Simulation summary

| Formula | Space group | System | Theory | Remark | Result |
|---|---|---|---|---|---|
| cubic Y2O3 | Ia-3 | interstitial H, charge -1, atom: Y with 6 O at 2.24 to 2.39 Å and 1 H at 2.31 Å, 2.3 Å from the defect | HSE06 ΔSCF on r2SCAN geometries | such values missed their lab check, which had only other elements | Y 3d core-level shift relative to the same site in the perfect crystal -0.33 eV; Y 3d core-level binding energy shift relative to the average over Y sites in the perfect crystal -0.36 eV |
| amorphous Y2O3 on amorphous SiO2 | - | Y atom (bonded to 6 O at 2.13 to 2.67 Å; 0.5 Å into the amorphous Y2O3 from the interface) in a stack | r2SCAN ΔSCF on HSE06 geometries | atoms' shifts narrowly missed their lab check; one small model of the interface | Y 3d XPS peak shift towards higher binding energy from the average position inside the amorphous Y2O3 0.94 eV |
| Ge | - | Y_Ge defect, at the measured lattice, charge +1, atom: Y with 10 Ge at 2.69 to 3.65 Å, part of the defect | HSE06 ΔSCF on r2SCAN geometries | such values missed their lab check, which had only other elements; one k-point can split like atoms by about 0.3 eV | Y 3d BE shift referenced to the yttrium-on-germanium defect with charge -1 -0.51 eV |
| anatase TiO2 | - | Y_Ti–F_O complex, charge 0, atom: Y with 5 O at 2.12 to 2.23 Å and 1 F at 2.25 Å, part of the defect | r2SCAN ΔSCF | such values missed their lab check, which had only other elements | Y 3d BE shift referenced to the yttrium-on-titanium defect with charge -1 0.50 eV; initial-state component of the Y 3d XPS chemical shift, referenced to yttrium substituting for titanium in the -1 charge state 0.44 eV; final-state contribution to the Y 3d core-level shift relative to Y on the Ti site in charge state -1 0.06 eV |